| crystal | case | functional | remark | Hirshfeld charge q(Ni) in the first product [e] |
|---|---|---|---|---|
| the gas-phase abstraction Ni(tmeda)Cl2 + Cl → Ni(CH3N(CH2)CH2CH2N(CH3)CH3)Cl2 + HCl | tmeda: tetramethylethylenediamine | ωB97X-D3(BJ) | spin-contaminated | 0.20 |